Task: estimate the PBEsol result for 2H-BaNiO3 (biaxially strained by +2% in the (0001) plane).
Answer: elastic strain energy 6.766 meV/atom and mean biaxial stress (tension positive) 4.019 GPa

Q: What does WC give for LuAlNb2O8 (Cm) (remark: doubtful: it includes the strain energy of another functional's geometry)?
A: The E_form is -3.1 eV per atom.

Q: What does AM05 give for Ga2AlP3 (P6_3mc, hexagonal)?
A: The average volume per atom is 20 Å^3/atom.

Q: What does r²SCAN give for Mg2YSi2 (P4/mmm, tetragonal) (+1.6% biaxial strain in (001), no Poisson relaxation)?
A: The average nearest-neighbor distance is 2.656 Å, the shortest Y–neighbor distance in the first coordination shell is 3.208 Å and the d_max from Y to its first coordination shell is 3.208 Å.

Task: estimate the PBEsol result for InGa3Al2Sb6 (Pmm2, orthorhombic).
Answer: average volume per atom 30 Å^3/atom

Q: What does LDA give for Co4GaAl2Sn (Pmmm, orthorhombic) (remark: doubtful: it includes the strain energy of another functional's geometry)?
A: The energy relative to the composition-weighted average of Co4GaAl3 and Co4GaSn3 in their Pmmm forms is 35.37 meV/atom.

Q: What does PBEsol give for ordered Cs0.5Na0.5MgAs0.75P0.25 (I4mm, tetragonal) (at a pressure of 4 GPa) (remark: doubtful)?
A: The static dielectric constant is 14.

Task: estimate the r²SCAN result for LiRh2Al (Fm-3m, cubic).
Answer: mass density 7.872 g/cm³, average nearest-neighbor distance 2.542 Å, unit cell dimension a 5.870 Å and avg. NN distance at the Li site (8 neighbors) 2.542 Å

Q: What does PET-OMAD-S+D3(BJ) (machine-learned potential) give for CuF3 (R-3c, rhombohedral)?
A: The softest optical mode frequency at q = 0 (negative if unstable) is 120.9 1/cm.

Task: estimate the PBEsol result for Hf2PbC MAX phase (biaxially strained by +0.75% in the (0001) plane).
Answer: average volume per atom 18 Å^3/atom

Q: What does r2SCAN+SOC give for NaRb2TlCl6 (R-3, rhombohedral)?
A: The E_form is -1.7 eV per atom.

Task: estimate the r²SCAN result for Mg2PbSnS4 (P2/m, monoclinic) (remark: doubtful).
Answer: effective mass of electrons 0.33 m₀